transition-state theory on r²SCAN+rVV10 predicts that the reaction [C4H9O3P]H* + Hf(MeCp)2Me(OMe) → [C4H9O3P]Hf(MeCp)2(OMe)* + CH4 (Hf(MeCp)2Me(OMe) = methoxo(methyl)bis(methylcyclopentadienyl)hafnium) at a full inhibitor layer of butylphosphonic acid (bound by BuPO3H2 + OH* → PC4H10O3* + H2O; 3.4 per nm²), less one molecule per cell, on amorphous SiO2 surface with an OH density of 4.1 nm⁻² (1.45 nm² surface unit cell, gas-phase pressure of 10 Pa) (remark: not checked against measurements; from a constrained structure, not a true saddle; one patch of a glass that a learned potential made; the slab has a lower form; the true top may be higher; with estimated vibrations) has an Arrhenius activation energy for reaction from the adsorbed state (250 °C) of 0.58 eV, a log10 of the first-order pre-exponential factor for reaction of the adsorbed species in s⁻¹ at 250 °C of 11.2, a log10[k(250 °C)/s⁻¹] for the adsorbed precursor state reacting of 5.6, a log10(k_−1/s⁻¹) for the reverse step at 250 °C of -6.6 and a log10 of the fraction of impinging molecules that react at 250 °C of -6.0. transition-state theory on r²SCAN+rVV10 predicts that the reaction O-H* + RuCp2 → O-Ru(C5H5)* + CpH (RuCp2 = bis(cyclopentadienyl)ruthenium) on β-phase Si3N4(0001) covered by 6.0 OH and 6.0 NH per nm² (1.50 nm² surface unit cell, gas-phase pressure of 10 Pa) (remark: this method missed its lab check on sticking probabilities; the slab has a lower form) has an Arrhenius activation energy for reaction from the adsorbed state (250 °C) of 1.80 eV, a log10 of the first-order pre-exponential factor for reaction of the adsorbed species in s⁻¹ at 250 °C of 12.6, a log10[k(250 °C)/s⁻¹] for the adsorbed precursor state reacting of -4.7, a log10(k_−1/s⁻¹) for the reverse step at 250 °C of 7.2 and a log10 of the fraction of impinging molecules that react at 250 °C of -18.9. transition-state theory on rev-vdW-DF2//r²SCAN+rVV10 gives the reaction benzotriazole → C6H4N3* + H* (by C-H scission) on clean Mo(110) (1.12 nm² surface unit cell, gas-phase pressure of 10 Pa) (remark: this method missed its lab check on sticking probabilities; with estimated vibrations) an Arrhenius activation energy for reaction from the adsorbed state (250 °C) of 0.64 eV, a log10[k(250 °C)/s⁻¹] for the adsorbed precursor state reacting of 7.1, a log10(k_−1/s⁻¹) for the reverse step at 250 °C of 4.4 and a log10 of the fraction of impinging molecules that react at 250 °C of 0.0. transition-state theory on optB88-vdW//r²SCAN+rVV10 gives the reaction HfCpCl3 → Hf(C5H5)Cl2* + Cl* (HfCpCl3 = trichloro(cyclopentadienyl)hafnium) at a full inhibitor layer of (dimethylamino)trimethylsilane (bound by SiMe3(NMe2) → SiC5H14N* + ½ H2; 1.9 per nm²), less one molecule per cell, on clean Ru(0001) (1.57 nm² surface unit cell, gas-phase pressure of 10 Pa) (remark: not checked against measurements; an unconfirmed saddle; with estimated vibrations) an Arrhenius activation energy for reaction from the adsorbed state (250 °C) of 0.24 eV, a log10[k(250 °C)/s⁻¹] for the adsorbed precursor state reacting of 10.8, a log10(k_−1/s⁻¹) for the reverse step at 250 °C of 10.2 and a log10 of forward reaction events per site per second at 250 °C, disregarding the reverse reaction of 4.1.